Calculated properties

1. η-Sn4Au (001) surface (Ccce), 6.7 Å film: DFT-PBE surface formation energy 0.4 J/m^2
2. orthorhombic BaCl2 (001) surface, 9.4 Å film: rev-vdW-DF2 (remark: doubtful: it includes the strain energy of another functional's geometry) surface formation energy 0.4 J/m^2
3. MnPtSb (F-43m), (110) surface, 11.0 Å film: BLYP (remark: doubtful: it includes the strain energy of another functional's geometry) surface formation energy 0.7 J/m^2
4. orthorhombic Ga3PAs2 (010) surface (Imm2), 17.8 Å film: SCAN (remark: doubtful: it includes the strain energy of another functional's geometry) surface formation energy 0.7 J/m^2
5. trigonal Te (0001) surface (P3121), 9.9 Å film: DFT (LDA) surface formation energy 0.6 J/m^2
6. rhombohedral Sn2Pb3S2Se3 (11-20) surface (R-3m), 6.4 Å film: DFT-PBE surface formation energy 0.4 J/m^2
7. TiSi (Cmmm), (010) surface, 8.4 Å film: revPBE (remark: doubtful: it includes the strain energy of another functional's geometry) surface formation energy 1.0 J/m^2
8. tetragonal ordered PtCd0.5Zn0.5 (110) surface (P4/mmm), 8.2 Å film: DFT (LDA) surface formation energy 2.1 J/m^2
9. 4H-ZnS (11-20) surface (P63mc), 9.6 Å film: Stillinger-Weber (force field) surface formation energy 1.2 J/m^2
10. trigonal SnGe2SeTe2 (11-20) surface (P3m1), 4.2 Å film: DFT-PBEsol surface formation energy 0.3 J/m^2
11. monoclinic GaYO3 (001) surface (C2/m), 18.1 Å film: PET-MAD-S 1.6 (machine-learned potential) surface formation energy 1.7 J/m^2
12. tetragonal Al3Cu2 (101) surface (I4/mmm), 10.9 Å film: EAM (force field) surface formation energy 1.4 J/m^2
13. monoclinic ordered Hf0.5Zr0.5O2 (010) surface (Pc), 15.7 Å film: rev-vdW-DF2 (remark: doubtful: it includes the strain energy of another functional's geometry) surface formation energy 1.6 J/m^2
14. monoclinic NbTa2C3 (100) surface (C2/m), 13.3 Å film: PET-OMat-S (machine-learned potential) surface formation energy 1.2 J/m^2
15. orthorhombic Ni2MgP (100) surface (Pnma), 16.0 Å film: DFT-PBEsol surface formation energy 1.6 J/m^2
16. hexagonal RuMo (11-20) surface (P-6m2), 4.2 Å film: DFT-PBE surface formation energy 2.6 J/m^2